Simulation summary

compound	system	functional	E_bind ((Sr_La-Sr_La)[2−] from Sr_La[1−] + Sr_La[1−], positive = bound) [eV]
rhombohedral perovskite LaAlO₃	strontium–strontium complex (Sr_La–Sr_La)	PBE0	-0.12